DFT results

Formula  Space group  System  Functional  Remark  Result
Pb2TiNbO6  P4/mmm  +2% biaxial strain in the (001) plane  CHGNet 0.3.0 (machine-learned potential)  -  E_strain 9.177 meV atom⁻¹; mean in-plane normal stress in the tension-positive convention 5.523 GPa
NiMnTaTi  F-43m  +1% biaxial strain in (001), no Poisson relaxation  PET-MAD-S 1.6 (machine-learned potential)  -  E_strain 2.808 meV atom⁻¹; mean in-plane normal stress in the tension-positive convention 3.263 GPa
ordered Mg0.5Hg0.5S  P3m1  under uniaxial strain of +0.75% in the [1-100] direction  PBEsol  -  E_strain 0.197 meV atom⁻¹; uniaxial stress (+ tensile, − compressive) 0.353 GPa
layered CoLiO2  -  under uniaxial strain of +3.6% in the [1-100] direction  PET-MAD-S 1.6+D3(BJ) (machine-learned potential)  -  E_strain 9.794 meV atom⁻¹; uniaxial stress (+ tensile, − compressive) 11.09 GPa
ordered Hg0.8Zn0.2Se0.4Te0.6  R3m  biaxial ε_∥ = -3%, (11-20) plane  PBEsol  -  E_strain 11.95 meV atom⁻¹; mean in-plane normal stress in the tension-positive convention -2.105 GPa
MgCdS2  R3m  -0.5% uniaxial strain along [0001]  revTPSS  -  E_strain 0.144 meV atom⁻¹; uniaxial stress (+ tensile, − compressive) -0.332 GPa
zircon-type VLuO4  I41/amd  biaxial ε_∥ = +0.8%, (001) plane  PBEsol  -  E_strain 1.319 meV atom⁻¹; mean in-plane normal stress in the tension-positive convention 2.063 GPa
ordered Mg0.5Zn0.5O  P-6m2  +3% biaxial strain in (10-10), no Poisson relaxation  PET-OMat-S+D3(BJ) (machine-learned potential)  -  E_strain 17.82 meV atom⁻¹; mean in-plane normal stress in the tension-positive convention 7.866 GPa
bixbyite In2O3  Ia-3  biaxial ε_∥ = +2.4%, (001) plane  PBEsol  -  E_strain 10.81 meV atom⁻¹; mean in-plane normal stress in the tension-positive convention 5.395 GPa
tetragonal rutile SnO2  -  biaxial ε_∥ = -2%, (110) plane  r2SCAN  -  E_strain 18.46 meV atom⁻¹; mean in-plane normal stress in the tension-positive convention -12.21 GPa
ordered Sc0.5Al0.5N  Pmmn  under uniaxial strain of -1.5% in the [100] direction  BLYP  -  E_strain 3.252 meV atom⁻¹; uniaxial stress (+ tensile, − compressive) -6.686 GPa
YBS3  C2/m  +2.25% biaxial strain in (001), no Poisson relaxation  vdW-DF2  -  E_strain 10.12 meV atom⁻¹; mean in-plane normal stress in the tension-positive convention 3.494 GPa
LiNbO3-type ZnTiO3  R3c  -4.5% uniaxial strain along [0001]  rigid-ion Morse (force field)  -  E_strain 19.32 meV atom⁻¹; uniaxial stress (+ tensile, − compressive) -13.40 GPa
ZnBeTe2  R3m  biaxial ε_∥ = +1.2%, (0001) plane  PBEsol  -  E_strain 2.200 meV atom⁻¹; mean in-plane normal stress in the tension-positive convention 1.347 GPa
half-Heusler SnPdZr  -  biaxial ε_∥ = +1%, (111) plane  optB88-vdW  -  E_strain 2.739 meV atom⁻¹; mean in-plane normal stress in the tension-positive convention 2.080 GPa
InAl3AsSb3  Cm  +2% biaxial strain in the (001) plane  SevenNet-0 (machine-learned potential)  -  E_strain 4.828 meV atom⁻¹; mean in-plane normal stress in the tension-positive convention 1.290 GPa
SeS  P1  biaxial ε_∥ = -1.5%, (010) plane  r2SCAN+rVV10  doubtful: it relaxed to a cell whose proportions differ from the given one's by over 8%  E_strain 2.011 meV atom⁻¹; mean in-plane normal stress in the tension-positive convention -0.835 GPa
MnCrNb2  Fm-3m  ε = +2% along [001], all other strain components zero  PET-OMat-S (machine-learned potential)  -  E_strain 5.950 meV atom⁻¹; uniaxial stress (+ tensile, − compressive) 6.340 GPa
AlLiI4  I-4  biaxial ε_∥ = -0.5%, (100) plane  r2SCAN  -  E_strain 0.090 meV atom⁻¹; mean in-plane normal stress in the tension-positive convention -0.071 GPa
In4BiSb3  P-43m  +2.4% uniaxial strain along [001]  MACE-MPA-0 (machine-learned potential)  -  E_strain 1.736 meV atom⁻¹; uniaxial stress (+ tensile, − compressive) 0.659 GPa
AlP  P42/mnm  biaxial ε_∥ = +0.5%, (100) plane  SevenNet-0 (machine-learned potential)  -  E_strain 0.297 meV atom⁻¹; mean in-plane normal stress in the tension-positive convention 0.454 GPa
wurtzite CdSe  P63mc  under uniaxial strain of -1.5% in the [11-20] direction  MS-B86bl  -  E_strain 1.067 meV atom⁻¹; uniaxial stress (+ tensile, − compressive) -0.666 GPa
Al3PAs2  I-4m2  +2% biaxial strain in (001), no Poisson relaxation  PBEsol  -  E_strain 9.057 meV atom⁻¹; mean in-plane normal stress in the tension-positive convention 3.189 GPa
TaRbF6  Fm-3m  under uniaxial strain of +1% in the [111] direction  r2SCAN  -  E_strain 0.023 meV atom⁻¹; uniaxial stress (+ tensile, − compressive) 0.029 GPa